Simulation summary

orthorhombic lanthanum dititanate (Cmc2<sub>1</sub>) / DFT (r2SCAN) / density: 5.78 g/cm³ / energy above competing phases: 7 meV/atom / cohesive energy: 7.01 eV/atom [experiment: La2Ti2O7 (P21): density = 5.6 g/cm³]
Sc<sub>7</sub>Ir<sub>2</sub>S<sub>2</sub> (scandium iridium sulfide) (Imm2) / DFT (r2SCAN) / density: 5.95 g/cm³ / energy above competing phases: 34 meV/atom / cohesive energy: 5.63 eV/atom / states at Fermi level: 0.51 per eV per atom